compound; space group; system; functional; ionisation energy [eV]
PbSi2Ge3(11-20) surface; P3m1; t_film = 8.3 Å; DFT (PBEsol); 4.66